Computed values

| crystal | space group | case | functional | remark | result |
|---|---|---|---|---|---|
| MgTiF6 | R-3, #148 | Ga dopant on a Ti site, 1 in 4 | HSE06 hybrid DFT | - | cell spin magnetic moment 1 Bohr magnetons; maximum site-projected spin moment 0.153 Bohr magnetons |
| In5Ga3P4As4 | Cm | neutral Ga vacancy (site 3 of 3), 32-atom cell | r2SCAN+D3(BJ) | doubtful: the moment doesn't fit the electron count, so bands are partly filled on this k-mesh | cell spin magnetic moment 1.112 Bohr magnetons; maximum site-projected spin moment 0.199 Bohr magnetons |
| Sc2PbZrO6 | R3, #146 | Hf dopant on a Sc site (site 2 of 2), 1 in 8 | DFT (PBEsol) | doubtful | cell spin magnetic moment 0.407 Bohr magnetons; maximum site-projected spin moment 0.017 Bohr magnetons |
| MoI3 | Pmmn, #59 | neutral I vacancy (site 3 of 4), 32-atom cell | r2SCAN meta-GGA | - | cell spin magnetic moment 1 Bohr magnetons; maximum site-projected spin moment 2.546 Bohr magnetons |
| LiScAs2O7 | C2, #5 | N dopant on an O site (site 1 of 4), 1 in 21 | DFT (PBEsol) | - | cell spin magnetic moment 1 Bohr magnetons; maximum site-projected spin moment 0.582 Bohr magnetons |
| TiCo | Pm-3m, #221 | Pd dopant on a Co site, 1 in 16 | r2SCAN meta-GGA | doubtful | cell spin magnetic moment 14.12 Bohr magnetons |
| CaPS3 | P21/c | C substituting for P, 1 in 8 | DFT (PBEsol) | - | cell spin magnetic moment 1 Bohr magnetons; maximum site-projected spin moment 0.172 Bohr magnetons |
| InGa5P3As3 | Pmm2, #25 | neutral P vacancy (next to 3 Ga and 1 In), 24-atom cell | DFT (PBEsol) | doubtful | cell spin magnetic moment 0.444 Bohr magnetons; maximum site-projected spin moment 0.043 Bohr magnetons |
| La3SeO3 | R-3, #148 | neutral native La interstitial, 28-atom cell | r2SCAN meta-GGA | doubtful: the moment doesn't fit the electron count, so bands are partly filled on this k-mesh | cell spin magnetic moment 0.875 Bohr magnetons; maximum site-projected spin moment 0.128 Bohr magnetons |
| K3HWOS4 | Pmn21, #31 | Ta dopant on a W site, 1 in 4 | TM | - | cell spin magnetic moment 0.993 Bohr magnetons; maximum site-projected spin moment 0.170 Bohr magnetons |
| La2FeIn8 | P4/mmm | Ni substituting for Fe, 1 in 4 | HSE06 hybrid DFT | not the ground state; doubtful | cell spin magnetic moment 8.585 Bohr magnetons |
| chalcopyrite CuAlS2 | I-42d | Te substituting for Cu, 1 in 8 | r2SCAN meta-GGA | - | cell spin magnetic moment 0.996 Bohr magnetons; maximum site-projected spin moment 0.300 Bohr magnetons |
| wolframite-type GaTaO4 | P2/c, #13 | Cr dopant on a Ta site, 1 in 8 | r2SCAN-L | - | cell spin magnetic moment 1 Bohr magnetons; maximum site-projected spin moment 0.948 Bohr magnetons |
| K2LiSb | Cmcm, #63 | neutral Sb vacancy, 32-atom cell | DFT (PBEsol) | doubtful: the moment doesn't fit the electron count, so bands are partly filled on this k-mesh | cell spin magnetic moment 0.501 Bohr magnetons; maximum site-projected spin moment 0.016 Bohr magnetons |
| Al8P7As | Amm2, #38 | neutral P vacancy (site 2 of 5), 32-atom cell | rMGGAC | doubtful | cell spin magnetic moment 1 Bohr magnetons |
| GeSi2 | P63/mmc, #194 | neutral Ge vacancy, 36-atom cell | HSE06 hybrid DFT | - | cell spin magnetic moment 2 Bohr magnetons; maximum site-projected spin moment 0.191 Bohr magnetons |
| Sr4N2BrI | R-3m, #166 | neutral native Sr interstitial, 32-atom cell | DFT-LDA | - | cell spin magnetic moment 0.000 Bohr magnetons; maximum site-projected spin moment 0.000 Bohr magnetons |
| Zn2SnSi2O8 | C2/m, #12 | neutral Si vacancy, 26-atom cell | DFT (PBEsol) | doubtful: the moment doesn't fit the electron count, so bands are partly filled on this k-mesh | cell spin magnetic moment 3.5 Bohr magnetons; maximum site-projected spin moment 0.707 Bohr magnetons |
| Rb2NiCl5 | I4mm, #107 | K dopant on a Rb site, 1 in 8 | WC | - | cell spin magnetic moment 4 Bohr magnetons; maximum site-projected spin moment 0.693 Bohr magnetons |
| MgLa2SiO6 | R-3, #148 | Ga dopant on a Si site, 1 in 4 | DFT (PBEsol) | - | cell spin magnetic moment 0.913 Bohr magnetons; maximum site-projected spin moment 0.042 Bohr magnetons |
| GaAl5As5Sb | Pm, #6 | neutral As vacancy (site 4 of 5), 48-atom cell | DFT-LDA | doubtful: the moment doesn't fit the electron count, so bands are partly filled on this k-mesh | cell spin magnetic moment 0.796 Bohr magnetons; maximum site-projected spin moment 0.042 Bohr magnetons |
| Ga8Te3Se5 | P3m1, #156 | P dopant on a Se site (site 5 of 5), 6.67% P | MS0 | doubtful: the moment doesn't fit the electron count, so bands are partly filled on this k-mesh | cell spin magnetic moment 0.556 Bohr magnetons; maximum site-projected spin moment 0.085 Bohr magnetons |
| MnSb2S4 | P-1, #2 | P dopant on a S site (site 4 of 4), 1 in 16 | v2-sregTM | not the ground state; doubtful: the moment doesn't fit the electron count, so bands are partly filled on this k-mesh | cell spin magnetic moment 18.86 Bohr magnetons; maximum site-projected spin moment 4.286 Bohr magnetons |
| La2OS2 | Ibam | neutral O vacancy, 30-atom cell | SCAN+rVV10 | doubtful: the moment doesn't fit the electron count, so bands are partly filled on this k-mesh | cell spin magnetic moment 0.898 Bohr magnetons; maximum site-projected spin moment 0.080 Bohr magnetons |